Simulation summary

optB86b-vdW gives a bilayer of GaSe-type GaInS2 (S-In-Ga-S from the bottom) on HfSe2 midway between AbC AbbA and AbC BccB stacking (stacking sequence read from the bottom up, capital letters denote anions, lattice-matched by strain) (remark: not checked against measurements) an out-of-plane potential difference (top minus bottom, in vacuum) of 327.2 mV.